r2SCAN molecular dynamics predicts that the recoil ejection of Mo from the surface of clean (110) surface of molybdenum (kick along the outward normal to the Mo atom, which has 10 Mo-Mo bonds to the surface and is outermost, 0.84 nm² cell at 0 K) (remark: not checked against measurements) has a residual outward Ek of escaped Mo (est., E_recoil = 8.041 eV) of 0.37 eV and a residual outward Ek of escaped Mo (est., E_recoil = 10.6 eV) of 2.96 eV.